DFT results

Crystal	Space group	Case	Theory	Density of states within about 0.2 eV of the Fermi level [states/eV per atom]	Spin polarisation near the Fermi level [%]	Largest spin moment on one atom [μB]
Eu2BiSb2	Immm	at 1 GPa	GGA-PBEsol	1.911	81.92	6.517